First-principles data

| Compound | Space group | System | Theory | Remark | Transverse orbital magnetoresistance Δρ/ρ (averaged over three axes, with field times mean free path at 100 T nm) [%] | Transverse orbital magnetoresistance Δρ/ρ (averaged over three axes, with field times mean free path at 1000 T nm) [%] | Longitudinal orbital magnetoresistance Δρ/ρ (averaged over three axes, with field times mean free path at 100 T nm) [%] | Longitudinal orbital magnetoresistance Δρ/ρ (averaged over three axes, with field times mean free path at 1000 T nm) [%] |
|---|---|---|---|---|---|---|---|---|
| K3Au5Tl | Imma | r2SCAN structure, axes a < c < b | PBEsol + Boltzmann transport with a constant mean free path | not checked against measurements | 4.4 | 90 | 3.0 | 38 |
| Li7Sn2 | Cmmm, orthorhombic | r2SCAN structure, axes c < a < b | PBEsol + Boltzmann transport with a constant mean free path | not checked against measurements | 2.3 | 61 | 0.77 | 18 |
| BiPtTe | P213 | r2SCAN structure | PBEsol + Boltzmann transport with a constant mean free path | not checked against measurements; without dispersion, so weakly bound layers or chains may lie too far apart | 1.5 | 47 | 0.76 | 28 |
| rhombohedral Ni3C | - | r2SCAN structure | PBEsol + Boltzmann transport with a constant mean free path | not checked against measurements | 1.1 | 27 | 0.54 | 11 |
| CaIrIn4 | Pmma, orthorhombic | r2SCAN structure, axes b < c < a | PBEsol + Boltzmann transport with a constant mean free path | not checked against measurements | 1.3 | 43 | 0.47 | 9.0 |
| HfNiSi | Pnma, orthorhombic | r2SCAN structure, axes b < a < c | r2SCAN + spin-orbit coupling + Boltzmann transport with a constant mean free path | not checked against measurements | 4.8 | 140 | 1.2 | 13 |
| Y3WB7 | Cmcm, orthorhombic | r2SCAN structure, axes a < c < b | r2SCAN + spin-orbit coupling + Boltzmann transport with a constant mean free path | not checked against measurements | 6.4 | 180 | 3.0 | 38 |
| PtSbSe | P213, cubic | r2SCAN structure | PBEsol + Boltzmann transport with a constant mean free path | not checked against measurements | 1.5 | 44 | 0.60 | 19 |
| SnNb3S6 | P63/mcm | r2SCAN structure | r2SCAN + spin-orbit coupling + Boltzmann transport with a constant mean free path | not checked against measurements | 3.2 | 85 | 0.072 | 0.51 |
| Cu2Sb | P4/nmm | r2SCAN structure | LAK + Boltzmann transport with a constant mean free path | not checked against measurements | 1.1 | 32 | 0.43 | 12 |
| 1T-NiTe2 | - | r2SCAN structure | HSE06 + Boltzmann transport with a constant mean free path | not checked against measurements; without dispersion, so weakly bound layers or chains may lie too far apart | 1.8 | 50 | 1.1 | 32 |
| lithium-intercalated graphite (LiC6) | - | r2SCAN structure | LAK + Boltzmann transport with a constant mean free path | not checked against measurements | 0.50 | 15 | 0.12 | 4.9 |
| La3ZrSb5 | P63/mcm, hexagonal | r2SCAN structure | HSE06 + Boltzmann transport with a constant mean free path | not checked against measurements; without dispersion, so weakly bound layers or chains may lie too far apart | 3.4 | 56 | 2.1 | 27 |
| Y3ReB7 | Cmcm, orthorhombic | r2SCAN structure, axes a < c < b | HSE06 + Boltzmann transport with a constant mean free path | not checked against measurements | 2.8 | 84 | 1.1 | 19 |
| Pt5CdP | P4/mmm, tetragonal | r2SCAN structure | r2SCAN + spin-orbit coupling + Boltzmann transport with a constant mean free path | not checked against measurements | 1.0 | 30 | 0.30 | 11 |
| Lu6Ni2Ga | Immm | r2SCAN structure, axes a < b < c | HSE06 + Boltzmann transport with a constant mean free path | not checked against measurements | 4.4 | 110 | 2.2 | 34 |
| LaAu | Cmcm, orthorhombic | r2SCAN structure, axes a < c < b | r2SCAN + Boltzmann transport with a constant mean free path | not checked against measurements | 1.6 | 43 | 0.70 | 16 |
| Ta3B4 | Immm, orthorhombic | r2SCAN structure, axes a < b < c | HSE06 + Boltzmann transport with a constant mean free path | not checked against measurements | 1.7 | 39 | 0.88 | 16 |
| Mg2TiIr5B2 | P4/mbm | r2SCAN structure | r2SCAN + spin-orbit coupling + Boltzmann transport with a constant mean free path | not checked against measurements | 3.7 | 110 | 0.88 | 18 |
| PdSn3 | Cmce, orthorhombic | r2SCAN structure, axes b < c < a | r2SCAN + spin-orbit coupling + Boltzmann transport with a constant mean free path | not checked against measurements | 4.9 | 90 | 2.3 | 29 |
| Zr5GeSb3 | P63/mcm | r2SCAN structure | r2SCAN + spin-orbit coupling + Boltzmann transport with a constant mean free path | not checked against measurements | 4.1 | 92 | 2.2 | 35 |
| MgPd5P | P4/mmm | r2SCAN structure | r2SCAN + spin-orbit coupling + Boltzmann transport with a constant mean free path | not checked against measurements | 1.4 | 36 | 0.46 | 9.7 |
| PdBe12 | I4/mmm, tetragonal | r2SCAN structure | HSE06 + Boltzmann transport with a constant mean free path | not checked against measurements | 1.3 | 44 | 0.31 | 6.9 |
| SrAuCd | Pnma, orthorhombic | r2SCAN structure, axes b < a < c | PBEsol + Boltzmann transport with a constant mean free path | not checked against measurements | 2.9 | 59 | 1.5 | 22 |